the gas-phase reaction Al(dmap)(CH3)2 → Al(CH3N(CH2)CH2CH(CH3)O)(CH3) + CH4 (dmap: 1-dimethylamino-2-propoxide) was studied in transition-state theory on ωB97M(2)//PBE0-D3(BJ) with Lindemann falloff (remark: the same calculation in ωB97M-V missed its lab check on main-group rates), where its log10 of the rate constant in s⁻¹ (300 °C, in 100 Pa of N2) equals -10.1.
Within transition-state theory on r2SCAN+rVV10, the reaction Si-H + HF → Si-F + H2 of one molecule with one Si-H bond in hydrogenated amorphous silicon, with 10% H (modelled as H12Si108) (at one 1.49 Å bond picked for a low transition state, with the attacked Si bonded to H at 1.49, H at 1.49, Si at 2.30 and Si at 2.30 Å, and the leaving H to Si at 1.49 Å, the 2nd of 2 such) (remark: not checked against measurements; a learned potential made the glass; other bonds change too; may be several orders of magnitude too high; the highest of 2 saddles; no tunnelling or back reaction) is found to have a log10 of the rate constant in s⁻¹ (once the molecule is beside the bond, 25 °C) of -11.8.
Within r2SCAN+rVV10 + harmonic transition-state theory on rescaled rev-vdW-DF2 geometries and vibrations, outward H diffusion at Ir(111) (absorbed H (up to 2.15 Å deep) to adsorbed, each in its lowest-energy site, 1.7 atoms/nm², over-barrier hopping only) is found to have a log10 of the rate constant in s⁻¹ (200 °C) of 12.7, a log10 of the rate constant in s⁻¹ (300 °C) of 12.8 and a log10 of the rate constant in s⁻¹ (400 °C) of 12.8.
Within RPBE + harmonic transition-state theory on rescaled rev-vdW-DF2 geometries and vibrations, outward O diffusion at Rh(111) (O coverage 5.3 atoms/nm² (3 per cell), most weakly bound atom moving from its most stable subsurface site (depth ≤ 2.15 Å) to its most stable surface site, the rest staying adsorbed) (remark: not checked against measurements) is found to have a log10 of the rate constant in s⁻¹ (200 °C) of 12.7, a log10 of the rate constant in s⁻¹ (300 °C) of 12.8 and a log10 of the rate constant in s⁻¹ (400 °C) of 12.8.